1. bare GaN(10-10), surface Ga atom (bonded to 3 N, and to Cl of the adsorbate; 0.1 Å below the adsorbate-free surface's top heavy atom; one of 2 alike) beside reacted Si2Cl6 (split into Cl4Si2 (on Ga and N) and 2 × Cl (on Ga)), coverage 1.01 per nm²: r2SCAN ΔSCF on r2SCAN+rVV10 geometries (remark: its lab check passed, but had no case like this; its calibration, in a metal, may not carry over; other products may be lower) E_B(Ga 2p3/2) (adsorbate-free surface E_vac = 0, calibrated to one experimental line) 1122.81 eV
2. amorphous indium gallium zinc oxide with an atomic ratio of In:Ga:Zn = 3:1:1, O atom (bonded to 4 In; 3.57 Å from the defect) at an O vacancy with one H 2.8 Å away (charge -1; as H on metal; the missing O was bonded to 3 In and 1 Ga; the metals nearest to the vacant site are Ga at 1.4 Å, In at 2.0 Å, In at 2.5 Å, In at 3.6 Å and Ga at 3.9 Å): LAK on r2SCAN geometries (remark: such values missed their lab check; a learned potential made the glass; metals trap two of the electrons, and in HSE06 such forms are almost never as stable as charge +1) oxygen-17 quadrupolar coupling C_Q -2.14 MHz
3. antipolar orthorhombic (Pbca) HfO2 with Al on 3.12% of the cation sites, Y on 3.12% of the cation sites and compensating vacancies on 1.56% of the O sites, stress-free, one quasi-random Hf30AlYO63 cell: PBEsol (remark: not checked against measurements) pseudocubic lattice parameter, shortest axis 4.996 Å, b_pc (a_pc ≤ b_pc ≤ c_pc) 5.056 Å, longest pseudocubic lattice parameter 5.212 Å
4. perovskite KTaO3 with 1 Na for K in 8 formula units, stress-free, space group Pm-3m, pseudocubic axes a ≤ b ≤ c: LDA (remark: the same calculation in r2SCAN+rVV10 missed its lab check; the soft mode is very sensitive to the pseudopotentials) soft phonon frequency for polarization along a 72 cm⁻¹, ω_soft (E ∥ b) 72 cm⁻¹, wavenumber of the soft transverse optical phonon polarised along c 72 cm⁻¹, soft-mode fraction of the ionic dielectric constant along a 0.61, ratio of the soft-mode dielectric strength to the ionic permittivity along b 0.61, proportion of the ionic dielectric response along c arising from the soft phonon 0.61